Computed values

Compound & Space group & System & Theory & Remark & Formation energy [eV per atom] & measured \\
\hline
NaCuSe & P4/nmm, No. 129 & - & MACE-MPA-0 (machine-learned potential) & - & -0.60 & - \\
Mo4S4SeTe3 & P3m1, No. 156 & - & PBE+D3(BJ) & - & -0.63 & - \\
CdNi2O4 & Fd-3m, No. 227 & - & DFT (LDA) & - & -1.14 & - \\
rocksalt NaF & - & - & revPBE+D3(BJ) & - & -2.80 & formation enthalpy = -136 kcal/mol (from solid metal and gaseous halogen) \\
costibite CoSbS & - & - & DFT (LDA) & - & -0.48 & - \\
LaNiBN & P4/nmm & - & DFT (r2SCAN) & - & -1.04 & - \\
Cs2PdI2F4 & C2/m & - & DFT (PBE) & - & -1.73 & - \\
Ta3Te4S2 & - & sheet & PET-MAD-S 1.6 (machine-learned potential) & - & -0.66 & - \\
Nb2AlC MAX phase & - & - & MACE-MPA-0 (machine-learned potential) & - & -0.57 & - \\
Na2PdAs2 & Cmcm, No. 63 & - & PET-OMat-S (machine-learned potential) & - & -0.42 & - \\
Cu3In2AlO6 & C2/m, No. 12 & - & DFT (PBEsol) & - & -1.43 & - \\
La2CuSi & P4/mmm & - & DFT (LDA) & doubtful: it includes the strain energy of another functional's geometry & -0.26 & - \\